First-principles data

When C diffusing interstitially in ScAl$_{3}$ (Pm-3m) (in 1 bar CH$_{4}$ + 1 bar H$_{2}$, dilute limit assumed, compound phases excluded) is calculated with r²SCAN + harmonic transition-state theory (remark: not checked against measurements), the log10 of the permeability in atoms/(m s) (100 °C) is -23.5, the log10 of the permeability in atoms/(m s) (400 °C) is -0.4 and the log10 of the permeability in atoms/(m s) (800 °C) is 10.6.
We ran optB88-vdW//rev-vdW-DF2 on the reaction Ru(CH2CHCHCH2)(PhEt)* → Ru(CH2CHCHCH2)* + PhEt* on Ru(0001) precovered with 3.8 NH per nm² (1.59 nm² cell, PhEt: ethylbenzene) (remark: the same calculation in rev-vdW-DF2 missed its lab check on clean surfaces' barriers; the clean surface was searched harder than the layer; the top lies below the separated reactants or products) and found that its energy of the transition state less that on the clean surface, both relative to the gas is 1.08 eV.
When the reaction [C2H3O2]* + TiCl4 → Cl* + [C2H3O2]TiCl3* at a full inhibitor layer of acetic acid (bound by AcOH + OH* → C2H3O2* + H2O; 4.1 per nm²), less one molecule per cell, on amorphous TiO2 with 4.1 OH per nm² (1.46 nm² cell, gas at 10 Pa) is calculated with transition-state theory on HSE06-D3(BJ)//r²SCAN+rVV10 (remark: not checked against measurements; one patch of a glass that a learned potential made; with estimated vibrations), the log10 of the rate constant of the reaction from the adsorbed state in s⁻¹ (250 °C) is 1.3.
When wurtzite-type Al$_{0.67}$Sc$_{0.33}$N with lanthanum substituted on 4.17% of the cation sites (no applied stress, one SQS realization with cell contents Al$_{30}$Sc$_{16}$La$_{2}$N$_{48}$, uniformly poled (one domain)) is calculated with r²SCAN+rVV10 (remark: this method missed its lab check), the piezoelectric constant d33 is 22.0 pm/V, the piezoelectric constant d31 is -8.1 pm/V, the piezoelectric constant d15 is -3.7 pm/V and the piezoelectric constant d33,f of a clamped film (along c) is 11.99 pm/V.